First-principles data

Within r2SCAN with semicore states, an In atom (bonded to 6 O at 2.07 to 2.51 Å) in In-Ga-Zn oxide (amorphous, 4:1:1 metal atomic ratio) (defect-free, melt-quenched sample 7) (remark: such values missed their lab check, which had only other elements; a learned potential made the glass; the sign means little, as η is near 1) is found to have a ¹¹⁵In C_Q of 108 MHz. An In atom (bonded to 6 O; 2.88 Å from the defect) at an O vacancy (charge +2; the missing O was bonded to 4 In; nearest metals In at 2.0 Å, In at 2.5 Å, In at 2.9 Å, In at 3.0 Å and Zn at 3.2 Å) in a-InZnO (In:Zn = 5:1) was studied in r²SCAN (remark: such values missed their lab check, which had only other elements; a learned potential made the glass; includes a lasting rearrangement of the glass), where its ¹¹⁵In C_Q equals 119 MHz and its quadrupolar asymmetry parameter η_Q equals 0.37. An In atom (bonded to 5 O at 2.04 to 2.32 Å) in a-InZnO (In:Zn = 2:1) (defect-free, melt-quenched sample 7) was studied in LAK on r2SCAN geometries (remark: such values missed their lab check, which had only other elements; a learned potential made the glass), where its ¹¹⁵In C_Q equals 265 MHz. Within r²SCAN, an In atom (bonded to 5 O; 3.71 Å from the defect) at an O vacancy with one H 3.9 Å away (charge -1; as H on metal; the missing O was bonded to 2 In and 1 Zn; the metals nearest to the vacant site are Ga at 1.1 Å, Zn at 1.8 Å, Zn at 2.0 Å, In at 3.3 Å and Zn at 3.4 Å) in In-Ga-Zn oxide (amorphous, 3:1:1 metal atomic ratio) (remark: such values missed their lab check, which had only other elements; a learned potential made the glass; it may ionize in a larger cell; metals trap two of the electrons, and in HSE06 such forms are almost never as stable as charge +1) is found to have a ¹¹⁵In C_Q of -338 MHz and a quadrupolar asymmetry parameter η_Q of 0.25.